## Cd2HgS2Te (space group Imm2), +1.5% biaxial strain in the (010) plane
r²SCAN results
remark: without LO-TO splitting
maximum zone-center phonon frequency (no LO-TO splitting): 264 1/cm

## Ta-Cr-Ru compound Ta3CrRu4 (space group Im-3m, no. 229)
AM05 results
heat of formation: -0.20 eV atom⁻¹